Simulation summary

According to revPBE, Zr3SiO8 in Immm, no. 71 (fixed Sn3SiO8 cell) has a hole mass (harmonic mean over directions) of 1.787 m_e.

At the r²SCAN level, TaNb2AsO10 in Pm (-2% uniaxial strain along [010]) shows a hole mass (harmonic mean over directions) of 1.792 m_e, an energy relative to the unstrained cell of 3.836 meV/atom and a uniaxial stress, positive in tension of -4.440 GPa.

According to r²SCAN, GeSi2O6 in C222, no. 21 (remark: doubtful) has a hole mass (harmonic mean over directions) of 2.829 m_e.

According to PW91, alpha-cesium lead triiodide has a hole mass (harmonic mean over directions) of 0.159 m_e.

At the GLLB-SC level, Ga3P2As in P3m1, no. 156 (biaxially strained by -0.8% in the (0001) plane) shows a hole mass (harmonic mean over directions) of 0.206 m_e.

According to r²SCAN, GeTiO4 in P63mc, no. 186 (remark: doubtful) has a hole mass (harmonic mean over directions) of 2.593 m_e.

At the WC+SOC level, GeTiO3 in Pm-3m, no. 221 (remark: doubtful) shows a hole mass (harmonic mean over directions) of 1.726 m_e.

According to r²SCAN, YLuO3 in R-3c, no. 167 has a hole mass (harmonic mean over directions) of 0.929 m_e.